Calculated properties

Within DFT (r2SCAN), hexagonal Laves phase TaFe₂ is found to have a free-carrier plasma frequency of 2.88 eV, an rms electron group velocity at E_F of 2.27 ×10⁵ m/s, a resistivity–mean free path product (ρλ) of 14.9 ×10⁻¹⁶ Ω m², a minimum plasma energy ħω_p of 2.74 eV, a largest intraband plasma frequency of 2.95 eV and a figure of merit ρλ along the optimal transport axis of 14.5 ×10⁻¹⁶ Ω m². C6H8F5NS (P-1) was studied in r²SCAN with spin–orbit coupling, where its VB spin splitting equals 0.00 meV, its valence-band spin-splitting coefficient α equals 0.00 eV Å, its spin splitting of the conduction band equals 0.00 meV and its spin-splitting parameter α of the conduction band equals 0.00 eV Å.